DFT results

GaSnF5 [Immm] was studied in DFT-r2SCAN, where its C44 equals 6.9 GPa, its C55 equals 3.1 GPa and its C66 equals 36.5 GPa.

BiBO3 [Pna21] was studied in DFT-r2SCAN, where its principal EFG component V_zz at the Bi site equals -33.6 ×10²¹ V/m², its Bi-site field-gradient asymmetry parameter equals 0.32, its Bi quadrupolar coupling constant C_Q (absolute value) equals 342 MHz, its frequency of the uppermost Bi NQR line equals 56.6 MHz, its principal EFG component V_zz at the B site equals 3.09 ×10²¹ V/m² and its B-site field-gradient asymmetry parameter equals 0.08.

Mo2As3 [C2/m] was studied in DFT-r2SCAN, where its average interband dielectric loss factor ε″ over the 800–2500 nm band equals 26.

Bi2Sn2Te2S3 [P-3m1] was studied in r2SCAN+rVV10, where its B/G equals 1.70, its longitudinal sound velocity v_L equals 3.18 km/s, its transverse wave speed c_T equals 1.83 km/s, its average acoustic velocity equals 2.03 km/s, its Debye temperature equals 198 K and its minimum lattice thermal conductivity equals 0.41 W/m·K.

Within DFT-r2SCAN, CaGa2GeO6 [C2/c] is found to have a density of 4.46 g/cm3.

CdMn3Br8 [R-3m] was studied in r2SCAN+U+rVV10 shifted to the HSE06 gap, where its direct absorption onset at α = 1 μm⁻¹ equals 4.61 eV, its calculated E_onset − E_g equals 0.83 eV, its direct absorption onset at α = 10 μm⁻¹ equals 5.34 eV, its absorption coefficient at 589 nm from direct transitions equals 0.00 per μm and its theoretical maximum power conversion efficiency of a 0.5 μm thick solar cell from direct absorption equals 0.0 %.

Within DFT-r2SCAN, Y2NiRh2Si3 [Amm2] is found to have a principal EFG component V_zz at the Ni site of 4.36 ×10²¹ V/m², a Ni-site field-gradient asymmetry parameter of 0.87, a Ni quadrupolar coupling constant C_Q (absolute value) of 17.1 MHz and a frequency of the uppermost Ni NQR line of 9.55 MHz.

Within r2SCAN+rVV10, Sr3SnH2 [Cmcm] is found to have a m*_DOS (electrons) of 0.33 m_e, an effective density of states in the conduction band at 300 K of 4.7e+18 per cm³, an energy of the next conduction band above the lowest one of 0.65 eV, a m_h of 0.76 m_e, a valence band DOS mass of 1.3 m_e and a N_V (300 K) of 3.5e+19 per cm³.

Ta4AuZnC2 [P-6m2] was studied in DFT-r2SCAN, where its heat of formation equals -0.47 eV/atom.

SrCdTi2O6 [C2/c] was studied in DFT-HSE06, where its calculated smallest direct band-gap energy E_g,dir equals 5.01 eV and its calculated band-gap energy (incl. SOC) equals 4.77 eV.

YSb2 [Cmce] was studied in r2SCAN+rVV10, where its Im ε_inter at ħω = 0.5 eV equals 43, its Im ε_inter at ħω = 0.75 eV equals 26, its Im ε_inter at ħω = 1 eV equals 23, its Im ε_inter at ħω = 1.25 eV equals 19, its Im ε_inter at ħω = 1.5 eV equals 15 and its Im ε_inter at ħω = 2 eV equals 13.

Within DFT-r2SCAN, NbZnGa2 [I-4m2] is found to have a bulk modulus of 133 GPa.